{"formula": "diffusion of the Ge interstitial or interstitialcy along the Σ5 (310)[001] symmetric tilt grain boundary in diamond-cubic Si", "case": "charge state 0", "xc": "HSE", "remark": "not checked against measurements", "barrier height for diffusive migration along [001] [eV]": 0.95, "barrier height for diffusive migration along [1-30] [eV]": 0.77, "excess migration barrier over bulk for the easiest direction [eV]": 0.08, "migration barrier in the easiest direction minus the bulk's, plus the segregation energy [eV]": -1.36}
{"formula": "electron-attachment-induced fragmentation of vapor-phase TaOBr2 into TaBr2⁻ and neutral O", "xc": "ωB97M-V//ωB97X-D3(BJ)", "remark": "not checked against measurements; a ground state's spin is unsure", "0 K thermochemical limit for the reaction [eV]": 6.17}
{"formula": "wurtzite-type Al0.67Sc0.33N with calcium substituted on 4.17% and silicon on 4.17% of the cation sites", "case": "stress-free, Al28Sc16Si2Ca2N48 SQS supercell, one configuration", "xc": "HSE", "remark": "the same calculation in r2SCAN+rVV10 missed its lab check", "electronic dielectric constant in the basal plane": 4.77, "optical dielectric constant along the c-axis": 4.97}
{"formula": "unsupported (110) nanosheet comprising 8 cationic layers of m-HfO2 (P21/c)", "case": "H2O coverage of 1 per 38 Å² on each side", "xc": "r²SCAN+rVV10", "remark": "the same calculation in HSE06 missed its lab check; sensitive to the arrangement of H; the k-mesh can miss a band edge", "IP (bulk VBM, average of both sides) [eV]": 6.92}
{"formula": "Mo", "sg": "Im-3m", "case": "Ti on Mo's site", "xc": "RPBE + defect scattering theory", "dρ_0/dc (c → 0) [μΩ cm per at.%]": 0.700}
{"formula": "perovskite KNbO3", "case": "(001) film at +2% biaxial strain, space group Amm2, pseudocubic axes a ≤ b", "xc": "DFT-LDA", "remark": "not checked against measurements", "a [Å]": 4.043, "lattice parameter b [Å]": 4.043, "c-axis lattice constant [Å]": 3.906, "formula unit volume Vfu [Å³]": 63.86, "mean metal–anion–metal bridging angle between octahedra [degrees]": 171.1}
{"formula": "wurtzite AlN with B on 16.7% of the cation sites", "case": "stress-free, one quasi-random Al40B8N48 cell, uniform polarization reversal through the layered hexagonal structure", "xc": "GGA-PBEsol", "remark": "not checked against measurements", "energy barrier to polarisation reversal, ΔEb [meV per formula unit]": 283.1, "total energy change on polarization reversal with the dopant configuration frozen [meV per formula unit]": 1.2}
{"formula": "a-SiO2 (OH coverage 4.1 nm⁻²) after O-H(surf) + Ru(PhEt)(Et-chd)(g) → O-Ru(PhEt)(Et-chd·H)(surf)", "case": "reaction Ru(PhEt)(Et-chd·H)* + H2 → Ru(Et-chd·H)(H2)* + PhEt, surface cell area 1.45 nm², p = 10 Pa", "xc": "transition-state theory on rev-vdW-DF2//r²SCAN+rVV10", "remark": "not checked against measurements; a lower path may exist; from a constrained structure, not a true saddle; one patch of a glass that a learned potential made; the precursor's own reaction is doubtful; the slab has a lower form; with estimated vibrations", "log10 of the net rate per site in s⁻¹ at 150 °C, ignoring competing reactions": -22.2, "log10 of the net rate per site in s⁻¹ at 250 °C, ignoring competing reactions": -17.3, "log10 of the net rate per site in s⁻¹ at 350 °C, ignoring competing reactions": -13.9, "log10 of the net rate per site in s⁻¹ at 450 °C, ignoring competing reactions": -11.5}
{"formula": "Co/Si-terminated CoSi(100) with one Co atom 4.3 Å below the surface replaced by Zn", "xc": "BEEF-vdW on rescaled rev-vdW-DF2 geometries", "remark": "the same calculation in rev-vdW-DF2 missed its lab check on pure metals; the clean slab may be magnetic", "substitution energy ΔE_sub (Zn source: solid Zn, Co sink: bulk ferromagnetic Co) [eV]": 2.09}
{"formula": "an O vacancy in amorphous Ga-Zn oxide (Ga:Zn = 1:2)", "case": "mean over samples, Fermi level at the conduction band minimum, against ½O2", "xc": "DD-PBE0", "remark": "a learned potential made the glass; not checked against measurements", "formation plus migration energy for long-range diffusion, from the lowest-energy site, charge state +2 [eV]": 5.74}
{"formula": "polar o-ZrO2 with 6.25% of the cations replaced by Ge", "case": "ε_biax = -3%, (001) film, one Zr30Ge2O64 SQS, monodomain, axes: 1 long, 3 along P (P = 0 in fluorite)", "xc": "r²SCAN+rVV10", "clamped-ion piezoelectric constant e33 [C/m²]": 0.67, "piezoelectric tensor component e33, internal-displacement contribution [C/m²]": -1.59, "clamped-ion elastic modulus C33 [GPa]": 456}
{"formula": "CH2NH adspecies on the Si-terminated (011) surface of PtSi (cell axes b < a < c)", "xc": "rev-vdW-DF2", "adsorption-induced change in zero-point energy [eV]": 0.07, "adsorbate net charge from Bader charge analysis [e]": -1.23, "work function change upon adsorption at one adsorbate per 1.58 nm² [eV]": -0.40, "harmonic ν_max of the adsorbate [cm^-1]": 3460}
{"formula": "SiHBr2(ads) → SiHBr(ads) + Br(ads) on Si-terminated tetragonal WSi2(112)", "xc": "optB88-vdW//rev-vdW-DF2", "remark": "the same calculation in rev-vdW-DF2 missed its lab check; no saddle, as the path falls straight to the products", "barrier along the proposed path, relative to the adsorbed reactant [eV]": 0.07}
{"formula": "bare Co(0001)", "case": "surface Co atom (bonded to H and 9 Co; level with the adsorbate-free surface's top heavy atom; one of 2 alike) beside reacted SiH4 (split into SiH3 (on Co) and H (on Co)), coverage 1.19 per nm²", "xc": "PBEsol ΔSCF on r²SCAN+rVV10 geometries", "remark": "its lab check passed, but had no case like this; other products may be lower; about the mean of a spin-split line", "ΔEB(Co 2p3/2) relative to the substrate line [eV]": -0.16}
{"formula": "process SiCl(NH2)3(g) + e⁻ → Si(NH2)3(g) + Cl⁺(g) + 2e⁻", "xc": "PBE0-D3(BJ)//ωB97X-D3(BJ)", "remark": "not checked against measurements", "0 K thermochemical limit for the reaction [eV]": 17.97}
{"formula": "the gas-phase reaction PdCp(allyl) + H2 → PdCpH + propene", "xc": "CCSD(T)//PBE0-D3(BJ)", "remark": "not checked against measurements", "ΔrH(298 K) [kJ mol⁻¹]": 133.9}
{"formula": "Mo2C", "sg": "Pbcn", "case": "dissolved Ni, rich limits set by the pure elements or spontaneous vacancies, ignoring other compounds", "xc": "optB86b-vdW on r²SCAN geometries", "remark": "the same calculation in r2SCAN missed its lab check; this route is in doubt", "equilibrium activation energy for diffusion by the Mo vacancy mechanism, relative to its most stable site (Mo-rich limit) [eV]": 5.08, "activation energy for Mo-vacancy-mediated diffusion at equilibrium under C-rich conditions, referenced to the most stable site [eV]": 4.80}
{"formula": "Σ3 (110)/(114)[1-10] asymmetric tilt grain boundary in fcc Ag", "xc": "r²SCAN + Landauer transport", "remark": "this method missed its lab check", "specific resistance [fΩ m²]": 0.0935, "average probability that an electron coming from the (110) grain is reflected [%]": 9.53, "average probability that an electron coming from the (114) grain is reflected [%]": 5.81, "Landauer–Büttiker conductance per unit area [×10¹⁵ S/m²]": 0.8206}
{"formula": "bare Pt(111)", "case": "Si atom (in C3H9Si; bonded to 3 C, and to Pt of the surface) of reacted SiMe3Cl (split into C3H9Si (on Pt) and Cl (on Pt)), coverage 0.94 per nm²", "xc": "PBEsol ΔSCF on r²SCAN+rVV10 geometries", "remark": "not checked against measurements; other products may be lower", "Si 2p3/2 core-level shift (CLS) referenced to Si with 3 C and one Cl as neighbors in the free chlorotrimethylsilane molecule, with the adsorbate-free substrate's work function added [eV]": -1.97}
{"formula": "gas-phase proton-transfer reaction TiF4 + CH3OH → Ti(CH3O)F3 + HF", "xc": "transition-state theory with Eckart tunneling on ωB97M-V//ωB97X-D3(BJ)", "remark": "this method missed its lab check on rates", "log10(k∞/cm³ molecule⁻¹ s⁻¹) at 100 °C": -16.3, "log10(k∞/cm³ molecule⁻¹ s⁻¹) at 200 °C": -15.7, "log10(k∞/cm³ molecule⁻¹ s⁻¹) at 300 °C": -15.3, "log10(k∞/cm³ molecule⁻¹ s⁻¹) at 400 °C": -15.0}
{"formula": "gas-phase reaction GeH3(nPr) → GeH4 + propene", "xc": "ωB97M-V", "imaginary frequency of the transition state (absolute value) [cm^-1]": 1236, "C-H distance of the breaking bond at the TS [Å]": 1.429, "Ge-C distance of the breaking bond at the TS [Å]": 2.448, "length of the incipient Ge-H bond at the first-order saddle point [Å]": 1.754}
{"formula": "ordered PbZr0.5Ti0.5O3", "sg": "R3m", "case": "As_i center, at the chemical-potential limit giving the lowest formation energy, Δμ(As) = -0.07 eV (elemental reference)", "xc": "r²SCAN with HSE06 band edges", "remark": "a lower state may be missing; an unsure finite-size correction; not checked against measurements", "E_f(q = +5, EF = E_VBM) [eV]": -5.96}
{"formula": "6-cation-layer α-Ga2O3(11-20) slab (corundum, R-3c) in vacuum", "case": "orientation given for a 5.0 × 5.0 × 13.4 Å bulk cell, each surface carrying 2 adsorbed H2O per 39 Å²", "xc": "one-shot HSE06 on r²SCAN+rVV10 orbitals and geometries", "remark": "the same calculation in r2SCAN+rVV10 missed its lab check", "surface formation energy (mean of both faces, relative to the crystal and free H2O at 0 K) [J/m²]": 0.28, "average adsorption energy E_ads per H2O molecule, referenced to the clean slab (negative if favourable) [eV]": -1.381}
{"formula": "β-Si3N4(0001) surface terminated with 6.0 F and 6.0 NH per nm²", "case": "etch step (*N)SiF3 + *Si-F → *N-*Si + SiF4(g), where the two that stay were already bonded before the step (SiF4 leaving, with a neighbour's F; once the site has reacted with 2 HF), A = 1.50 nm² per surface cell", "xc": "HSE06-D3(BJ)//r²SCAN+rVV10", "remark": "r2SCAN+rVV10 missed its lab check on barriers; a higher saddle may lie on the way; the product is barely a minimum; the saddle covers only part of the step", "reverse barrier from the adsorbed products [eV]": 0.04}
{"formula": "individual Ru atom on the (111) surface of Cu", "xc": "transition-state theory on PBEsol with r²SCAN+rVV10's prefactor", "remark": "the same calculation in r2SCAN+rVV10 missed its lab check on barriers; only a scale, as the barrier is under 3 kT", "hopping rate per path in the easiest direction at 25 °C [s⁻¹]": 8.9e+11, "hopping rate per path in the easiest direction at 100 °C [s⁻¹]": 1e+12, "hopping rate per path in the easiest direction at 250 °C [s⁻¹]": 1.2e+12, "hopping rate per path in the easiest direction at 400 °C [s⁻¹]": 1.3e+12}
{"formula": "gaseous BrNO", "case": "name: nitrosyl bromide", "xc": "r²SCAN-D4//ωB97X-D3(BJ)", "remark": "not checked against measurements; not a one-electron transition, so may not be a spectrum's first strong band", "vertical electron detachment energy of the weakly bound anionic fragment complex [eV]": 3.05}
{"formula": "moly disilicide (MoSi2)", "sg": "I4/mmm", "case": "free-standing [110] nanowire (d = 0.58 nm), 9-atom Mo3Si6 repeat unit", "xc": "r²SCAN", "remark": "partly reconstructed from the ideal cut", "broadened density of states at the Fermi level (EF in the band gap) [states/(eV atom)]": 0.0111}
{"formula": "the gas-phase reaction CH3C(O)OH + SiH(OSiH3)3 → H2 + Si(OSiH3)3(OC(O)(CH3))", "case": "second reactant: a molecular model of a hydride; surface modeled: silica", "xc": "ωB97X-D3(BJ)", "activation entropy at 298 K and 1 bar relative to the separated reactants on the singlet surface [J/(mol K)]": -192.0, "ZPE contribution to ΔH‡ relative to the separated reactants on the singlet surface [kJ mol⁻¹]": -2.4}
{"formula": "gaseous Ir(EtCp)2", "case": "name: bis(ethylcyclopentadienyl)iridium", "xc": "ωB97M-V//ωB97X-D3(BJ)", "carbon 2p content of the orbital containing the added electron in the relaxed negative ion [%]": 49, "iridium 5d content of the orbital containing the added electron in the relaxed negative ion [%]": 43, "root-mean-square (RMS) radius of the orbital occupied by the extra electron in the geometry-optimized anion [Å]": 2.1}
{"formula": "amorphous oxide with a metal composition of In:Ga:Zn = 4:2:3", "case": "Zn atom (bonded to 4 O; to 5 O without the defect; 2.34 Å from the defect) at an O vacancy (charge +2; the missing O was bonded to 1 In, 1 Ga and 2 Zn; nearest metals Zn at 2.3 Å, Zn at 2.3 Å, Ga at 2.9 Å, Ga at 3.2 Å and In at 3.7 Å)", "xc": "r²SCAN", "remark": "not checked against measurements; a learned potential made the glass; includes a lasting rearrangement of the glass; without the cell's charged background, about 0.2 eV higher per unit of positive charge; with the core hole its sign may differ", "initial-state Zn 1s binding energy relative to the average for zinc in the defect-free film [eV]": 0.37, "initial-state Zn 1s core-level shift (CLS) from the same atom's binding energy in the pristine structure [eV]": 0.10}
{"formula": "magnesium monoxide (MgO)", "case": "V_Mg–Na_Mg, lowest-energy configuration for each charge state", "xc": "r²SCAN", "remark": "the supercell may bias an open shell's anisotropy; not checked against measurements", "biaxial strain coefficient of the defect formation energy ((001) plane, tensile positive), lowest value over all orientations, charge state -1, Fermi energy at the valence-band edge [meV/%]": -97, "max. slope of formation energy vs. (001) biaxial tensile strain across orientational variants of the defect, q = -1, EF = VBM [meV/%]": -95, "minimum ∂E_form/∂ε over orientations, uniaxial tension along [110] with lateral relaxation, charge state -1, Fermi level at Ev [meV/%]": -60, "upper limit over orientations of the formation energy vs. tensile strain slope, uniaxial stress along [110], charge -1, Fermi energy at the valence band edge [meV/%]": -32}
{"formula": "interstitial H in amorphous In-Ga oxide (In:Ga = 1:1)", "case": "mean over sites, Fermi level at the conduction band minimum, against ½H2", "xc": "HSE", "remark": "a learned potential made the glass; not checked against measurements; some of its traps are shallow in r2SCAN, and may ionise in a larger cell", "formation energy at charge -1 [eV]": 0.75}